Calculated properties

When an ordered monolayer of the phosphonic acid C2H7O3P (R-PO(OH)2 → RPO3H* + ½ H2, R = ethyl) on clean Ni(111) (coverage 3.21 molecules nm⁻², 1 per surface cell) is calculated with BEEF-vdW on rev-vdW-DF2 geometries (remark: not checked against measurements; uncertain by about 0.2 μB), the spin moment change Δms of the FM slab on coating is 0.2 μB per molecule.